Calculated properties

- C6H14N4O6 (P21/c): r2SCANh theoretical minimum direct energy gap 4.436 eV
- TlGeBiI6 (P312), on the lattice of CsGeBiI6: B1WC theoretical minimum direct energy gap 2.869 eV
- GaBiTe (Pnma): HSE06 theoretical minimum direct energy gap 0.860 eV
- Sr2NbN3 (C2/c): r2SCAN theoretical minimum direct energy gap 2.765 eV
- ordered Cs2MgSn0.5Si0.5 (Amm2): PBE0-1/3 theoretical minimum direct energy gap 1.605 eV
- Cl (Cmce): GLLB-SC theoretical minimum direct energy gap 4.905 eV
- GePt2S4Se2 (P3m1): HSE06 theoretical minimum direct energy gap 1.593 eV
- C3H3N7O3 (P-1), +1.6% biaxial strain in the (100) plane: r2SCAN+D3(BJ) theoretical minimum direct energy gap 3.379 eV